First-principles data

* a free-standing (11-20) film of 6 cation layers cut from α (corundum, R-3c) Al2O3, indexed on a 4.8 × 4.8 × 13.0 Å cell, with 2 H2O taken up on each face per 36 Å² cell: PBEsol on r²SCAN+rVV10 geometries (remark: not checked against measurements) total energy minus the energies of α-phase bulk (corundum, R-3c) and isolated H$_2$O at 0 K 74.7 meV per cation